Computed values

PBEsol+DMFT gives CrMoO4 (space group R3m, No. 160) ((1+1) SL) a maximum long-time d-shell magnetic moment in the paramagnetic phase of 0.207 μ_B, a maximum instantaneous local moment of a d shell of 1.817 μ_B and a mass enhancement factor of 1.425.

PBEsol+DMFT gives FeNiAu2 (space group P4mm) a maximum long-time d-shell magnetic moment in the paramagnetic phase of 2.537 μ_B and a maximum instantaneous local moment of a d shell of 2.741 μ_B.

PBEsol+DMFT gives HfZrNi2Au2Si4 (space group P-4m2) (1 + 1 superlattice) a maximum long-time d-shell magnetic moment in the paramagnetic phase of 0.048 μ_B, a maximum instantaneous local moment of a d shell of 0.937 μ_B and a mass enhancement factor of 1.077.

PBEsol+DMFT gives CaMnO2 (space group Pmmn) (4 + 4 superlattice) (remark: not the ground state) a maximum long-time d-shell magnetic moment in the paramagnetic phase of 4.861 μ_B and a maximum instantaneous local moment of a d shell of 4.874 μ_B.

PBEsol+DMFT predicts that NaRhSe2 (space group R-3m) has a maximum long-time d-shell magnetic moment in the paramagnetic phase of 0.045 μ_B and a maximum instantaneous local moment of a d shell of 1.164 μ_B.

PBEsol+DMFT predicts that alpha-titanium (space group P63/mmc, No. 194) has a maximum long-time d-shell magnetic moment in the paramagnetic phase of 0.139 μ_B, a maximum instantaneous local moment of a d shell of 1.681 μ_B and a mass enhancement factor of 1.214.

PBEsol+DMFT predicts that Hf2Nb2C2SeS (space group P-6m2, No. 187) ((1+1) SL) has a maximum long-time d-shell magnetic moment in the paramagnetic phase of 0.112 μ_B, a maximum instantaneous local moment of a d shell of 1.687 μ_B and a mass enhancement factor of 1.065.

PBEsol+DMFT predicts that Ti5V (space group P-62m, No. 189) has a maximum long-time d-shell magnetic moment in the paramagnetic phase of 0.546 μ_B, a maximum instantaneous local moment of a d shell of 2.075 μ_B and a mass enhancement factor of 1.293.

PBEsol+DMFT predicts that WPtPd (space group Imm2, No. 44) has a maximum long-time d-shell magnetic moment in the paramagnetic phase of 0.000 μ_B, a maximum instantaneous local moment of a d shell of 0.817 μ_B and a mass enhancement factor of 1.010.

PBEsol+DMFT gives La2Co2NiPt (space group Pmma) (1 + 1 superlattice) a maximum long-time d-shell magnetic moment in the paramagnetic phase of 0.533 μ_B, a maximum instantaneous local moment of a d shell of 1.518 μ_B and a mass enhancement factor of 1.837.

PBEsol+DMFT predicts that TiMnCo4Sn2 (space group P4/mmm, No. 123) ((1+1) SL) has a maximum long-time d-shell magnetic moment in the paramagnetic phase of 3.552 μ_B and a maximum instantaneous local moment of a d shell of 3.702 μ_B.

PBEsol+DMFT gives a two-dimensional (2D) nanosheet of VSe2H (parallel bilayer, Se-on-Se stacking) a maximum long-time d-shell magnetic moment in the paramagnetic phase of 0.031 μ_B and a maximum instantaneous local moment of a d shell of 1.755 μ_B.

PBEsol+DMFT predicts that MoPd3 (space group I4/mmm) has a maximum long-time d-shell magnetic moment in the paramagnetic phase of 0.468 μ_B, a maximum instantaneous local moment of a d shell of 1.924 μ_B and a mass enhancement factor of 1.304.

PBEsol+DMFT gives Ta3Ti3Ge2 (space group R32, No. 155) ((1+1) SL) a maximum long-time d-shell magnetic moment in the paramagnetic phase of 0.243 μ_B, a maximum instantaneous local moment of a d shell of 1.625 μ_B and a mass enhancement factor of 1.144.

PBEsol+DMFT predicts that CdTiAl2 (space group P4/mmm, No. 123) has a maximum long-time d-shell magnetic moment in the paramagnetic phase of 0.143 μ_B, a maximum instantaneous local moment of a d shell of 1.689 μ_B and a mass enhancement factor of 1.157.

PBEsol+DMFT predicts that Cd4CoCu3 (space group P4/mmm) has a maximum long-time d-shell magnetic moment in the paramagnetic phase of 0.756 μ_B, a maximum instantaneous local moment of a d shell of 1.447 μ_B and a mass enhancement factor of 1.913.

PBEsol+DMFT gives Au6CuPdIn2 (space group P3m1, No. 156) ((1+1) SL) a maximum long-time d-shell magnetic moment in the paramagnetic phase of 0.019 μ_B, a maximum instantaneous local moment of a d shell of 0.627 μ_B and a mass enhancement factor of 1.006.

PBEsol+DMFT predicts that barium titanium sulfide (space group Pm-3m, No. 221) has a maximum long-time d-shell magnetic moment in the paramagnetic phase of 0.000 μ_B and a maximum instantaneous local moment of a d shell of 1.461 μ_B.

PBEsol+DMFT gives FeNiZn4CdAg (space group Pmmm, No. 47) ((1+1) SL) a maximum long-time d-shell magnetic moment in the paramagnetic phase of 1.721 μ_B, a maximum instantaneous local moment of a d shell of 2.149 μ_B and a mass enhancement factor of 4.001.

PBEsol+DMFT gives CaMnAsH (space group P4/nmm, No. 129) a maximum long-time d-shell magnetic moment in the paramagnetic phase of 2.234 μ_B and a maximum instantaneous local moment of a d shell of 2.805 μ_B.

PBEsol+DMFT predicts that Ti2Cu3Ag3 (space group P21/m, No. 11) ((2+2) SL) has a maximum long-time d-shell magnetic moment in the paramagnetic phase of 0.423 μ_B, a maximum instantaneous local moment of a d shell of 1.747 μ_B and a mass enhancement factor of 1.281.

PBEsol+DMFT predicts that IrRhGe2 (space group Pmc21, No. 26) ((1+1) SL) has a maximum long-time d-shell magnetic moment in the paramagnetic phase of 0.000 μ_B, a maximum instantaneous local moment of a d shell of 1.165 μ_B and a mass enhancement factor of 1.034.

PBEsol+DMFT gives RuRhCo (space group Pmm2, No. 25) a maximum long-time d-shell magnetic moment in the paramagnetic phase of 0.709 μ_B, a maximum instantaneous local moment of a d shell of 1.660 μ_B and a mass enhancement factor of 1.641.

PBEsol+DMFT gives CaNi2GeSi (space group P4/nmm, No. 129) a maximum long-time d-shell magnetic moment in the paramagnetic phase of 0.061 μ_B, a maximum instantaneous local moment of a d shell of 0.981 μ_B and a mass enhancement factor of 1.158.

PBEsol+DMFT predicts that CrTi2HfC2N2 (space group Cm) (4 + 4 superlattice) has a maximum long-time d-shell magnetic moment in the paramagnetic phase of 1.846 μ_B and a maximum instantaneous local moment of a d shell of 2.490 μ_B.

PBEsol+DMFT gives TaMoRu2Si2 (space group Pmm2, No. 25) ((1+1) SL) a maximum long-time d-shell magnetic moment in the paramagnetic phase of 0.055 μ_B, a maximum instantaneous local moment of a d shell of 1.779 μ_B and a mass enhancement factor of 1.082.

PBEsol+DMFT predicts that HfNbCSe (space group P-6m2, No. 187) has a maximum long-time d-shell magnetic moment in the paramagnetic phase of 0.056 μ_B, a maximum instantaneous local moment of a d shell of 1.687 μ_B and a mass enhancement factor of 1.064.

PBEsol+DMFT gives LaPdGaN (space group P4/nmm, No. 129) a maximum long-time d-shell magnetic moment in the paramagnetic phase of 0.016 μ_B, a maximum instantaneous local moment of a d shell of 0.728 μ_B and a mass enhancement factor of 1.009.

PBEsol+DMFT predicts that TaCo4Cu (space group F-43m, No. 216) has a maximum long-time d-shell magnetic moment in the paramagnetic phase of 0.412 μ_B, a maximum instantaneous local moment of a d shell of 1.492 μ_B and a mass enhancement factor of 1.676.

PBEsol+DMFT gives Cr2Fe4CoRu (space group P-4m2, No. 115) ((1+1) SL) a maximum long-time d-shell magnetic moment in the paramagnetic phase of 0.745 μ_B, a maximum instantaneous local moment of a d shell of 2.053 μ_B and a mass enhancement factor of 1.758.

PBEsol+DMFT gives Cr2TiTe4 (space group C2/m, No. 12) a maximum long-time d-shell magnetic moment in the paramagnetic phase of 3.748 μ_B and a maximum instantaneous local moment of a d shell of 3.917 μ_B.

PBEsol+DMFT predicts that Sr2Fe2BiAsN (space group Cm, No. 8) ((1+1) SL) (remark: not the ground state) has a maximum long-time d-shell magnetic moment in the paramagnetic phase of 0.769 μ_B, a maximum instantaneous local moment of a d shell of 1.985 μ_B and a mass enhancement factor of 1.753.